Calculated properties

hybrid DFT (HSE06) run on CsCl-type PuTe finished: magnetic moment = 3.00 μ_B/atom
DFT (r2SCAN) run on FeCu₂Al₄ (R3m), R3m ordering, 50% unlike pairs finished: V/N = 13.6 Å³/atom
DFT-PBEsol run on IrPtNiSi3 (Pmm2), on the lattice of CoPtNiSi3 finished: mean nearest-neighbor separation = 2.279 Å, average Ir-site bond length (8 nearest neighbors) = 2.438 Å
DFT (LDA) run on Hf₄Se₇Te (P3m1) finished: V/N = 23.8 Å³/atom